| Formula | Case | Method | Remark | Segregation energy from the same defect in bulk IrAl (negative if bound) [eV] |
|---|---|---|---|---|
| diffusion of the Ir vacancy along the coincidence interface of IrAl(110) with O-terminated α-quartz SiO2(0001) | matched at 10:6 surface cells, rotated by 0°, SiO2 strained by 1.4% and -0.6% | RPBE | the same calculation in r2SCAN missed its lab check; an idealized interface | -0.27 |